1. As dangling bond (backed by one Al, one Ga and one In) with added S near the interface of Al2O3 on As-terminated In0.5Ga0.5As(001), 0.8 Å into In0.5Ga0.5As from its As-terminated (001) underside, which forms interface 2 with Al2O3: r2SCAN meta-GGA (remark: one site in one model; one charge is only metastable; a lower structure may be missing; the passivant also bonds to other atoms; the same calculation in HSE06 missed its lab check) +1/0 CTL relative to the In0.5Ga0.5As VBM -0.27 eV
2. bixbyite indium(III) oxide [Ia-3], pair made of silicon on the indium site and silicon on the indium site, charge +2, C1 symmetry, local vibrational mode: the 2nd highest of 8 found about its light atoms, mainly a stretch of O-Si: HSE06 at r²SCAN's lattice (remark: its lab check passed, but had no case like this; further local modes may be missing) harmonic frequency ω 813 cm⁻¹
3. isolated Pd adatom at a close-packed step edge of Pt(100): GGA-PBEsol (remark: the same calculation in r2SCAN+rVV10 missed its lab check on metal adatoms) step-foot adsorption energy, E_ads = E(slab+atom) − E(slab) − E(atom) -4.430 eV
4. an O vacancy in amorphous In-Ga-Sn oxide (In:Ga:Sn = 1:1:1), mean over sites: HSE06 (relaxed in HSE06) (remark: a learned potential made the glass; not checked against measurements; the RPA puts such levels lower in energy; some of its traps are shallow in r2SCAN, and may ionise in a larger cell) charge-state transition level (2+/0) under the CBM -0.34 eV, (+2/0) charge transition level below the conduction band minimum, after any downhill hop in each charge state -0.35 eV, thermodynamic +2/0 transition level measured down from the CBM, both charges on a single site -0.17 eV
5. monoclinic hafnia [P21/c], pair made of aluminum on the hafnium site and lanthanum on the hafnium site, charge -1, spin 1/2, about C1 symmetry, nucleus: O with 3 Hf at 2.05 to 2.12 Å, 4.76 Å from the atom with the most spin: r²SCAN on HSE06 geometries (remark: this charge is never the stable one; in a test radical the isotropic part was over 25% off the all-electron value) a_iso(¹⁷O) -6.19 MHz, electron–nuclear dipolar coupling constant T for ¹⁷O (A∥ = A_iso + 2T) -3.99 MHz
6. solid Mg(C9H15BN)2 (C9H15BN has SMILES CC1=CB(N(C)C)C=C(C)[CH-]1), molecular crystal, space group P21/c, 2 formula units per primitive cell: rev-vdW-DF2 (remark: this method missed its lab check on differences between like compounds; this functional's sublimation energies depend on the pseudopotentials) magnitude of the static lattice energy (vibrations neglected) 131.8 kJ mol⁻¹, Δ_subH at 298 K 126.9 kJ mol⁻¹, negative of the intermolecular contribution to the lattice energy (−U_inter) 134.1 kJ mol⁻¹, monomer relaxation energy E(optimized) − E(crystal geometry) -2.3 kJ mol⁻¹
7. uncoated RuO2(110) substrate, ordered monolayer of the carboxylic acid C5H10O2 (R-COOH → RCOO* + H*, R = butyl, H* on a surface anion), grafting density 2.55 molecules/nm², 1 per simulation cell: rev-vdW-DF2 (remark: this kind of calculation missed its lab check; r2SCAN+rVV10's magnetism here may be an artefact; such tilts were far too large; without spin, though the layer may be magnetic) off-normal tilt of the molecular chains 88 degrees
8. bare Cu2O(111), surface Cu atom (bonded to O, and to C of the adsorbate; 0.5 Å below the adsorbate-free surface's top heavy atom) beside intact adsorbed hexafluoroacetylacetone (enol), coverage 0.81 per nm²: r²SCAN+rVV10 (remark: another termination may be more stable; the surface is metastable, as it has a lower form; includes a rearrangement of the slab; at best metastable, as a reacted form is lower) copper–oxygen bond length 1.88 Å, bond length between surface Cu and adsorbate C 1.99 Å
9. polar orthorhombic (Pca21) Hf0.5Zr0.5O2, clamped to the polar phase's (011) plane at +2% biaxial strain, in its own lowest orientation, one quasi-random Hf16Zr16O64 cell: HSE06 on r²SCAN+rVV10 geometries (remark: not checked against measurements) ΔE_HOMO relative to the polar Pca2_1 film, aligned at the anions 0.00 eV, E_CBM − E_CBM(polar Pca21 film), aligned at the anions 0.00 eV
10. shorted thin-film capacitor of wurtzite-structured Al0.67Sc0.33N(0001) with Ti-terminated TiN(111) as top and bottom electrodes, 8 cation planes thick, ordered alloy with zigzag chains of the rarer cation, rock-salt TiN strained to fit the film, abrupt single-domain model, polarized from bottom to top, with one N vacancy in the layer of cation plane 5 from the bottom, one per 55 Å², neutral cell: LDA on r²SCAN+rVV10 geometries (remark: not checked against measurements; the electrode is strained by up to 5.6%) uncorrected energy cost of creating a vacancy, taking N2 at 0 K as the reference state 4.77 eV
11. H(ads) on Mo(321) with an existing C6H6 coverage of 1.2 nm⁻², lateral cell area: 1.67 nm²: rev-vdW-DF2 (remark: this method missed its lab check on clean surfaces; the clean surface's cell may differ in width) E_ads − E_ads(clean surface), positive if weaker -0.04 eV
12. amorphous phase of In-Ga-Zn-O with 3:1:1 cation stoichiometry, In atom (bonded to 6 O; to 5 O without the defect; 3.15 Å from the defect) at an O vacancy with one H 3.6 Å away (charge -1; as H on metal; the missing O was bonded to 3 In; the metals nearest to the vacant site are Ga at 1.7 Å, In at 1.7 Å, In at 2.3 Å, In at 3.1 Å and In at 3.1 Å): HSE06 on r²SCAN geometries (remark: such values missed their lab check, which had only other elements; a learned potential made the glass; it may ionize in a larger cell; metals trap two of the electrons, and in HSE06 such forms are almost never as stable as charge +1) C_Q(¹¹⁵In) 316 MHz